Calculated properties

amorphous Zr41Si11N48 with one Zr atom replaced by Ga, site average
functional: DFT (r2SCAN)
remark: not checked against measurements; a learned potential made the glass; some hops differ from the host atom's; sites were chosen for an easy hop of the host's atom
dopant–vacancy pair binding energy, adjacent Zr vacancy, positive if attractive: -0.12 eV
ΔQ relative to Zr self-diffusion (ΔEm − Eb, vacancy mechanism, Eb > 0 for attraction): -0.92 eV

amorphous Zr41Si11N48 with one Zr atom replaced by P, site average
functional: PBEsol on r2SCAN geometries
remark: not checked against measurements; a learned potential made the glass; some hops differ from the host atom's; some hops don't start from their lowest state; sites were chosen for an easy hop of the host's atom
dopant–vacancy pair binding energy, adjacent Zr vacancy, positive if attractive: 0.18 eV
ΔQ relative to Zr self-diffusion (ΔEm − Eb, vacancy mechanism, Eb > 0 for attraction): -1.15 eV

amorphous ZrB2 with one Zr atom replaced by Re, site average
functional: DFT (r2SCAN)
remark: not checked against measurements; a learned potential made the glass; sites were chosen for an easy hop of the host's atom
dopant–vacancy pair binding energy, adjacent Zr vacancy, positive if attractive: 0.11 eV

Be on Zr's site in amorphous Ru50Zr50, mean over sites
functional: DFT (r2SCAN)
remark: not checked against measurements; a learned potential made the glass; only 1 site gave a value; sites were chosen for an easy hop of the host's atom
dopant–vacancy pair binding energy, adjacent Zr vacancy, positive if attractive: -0.16 eV
Em into a neighbouring V_Zr: 0.23 eV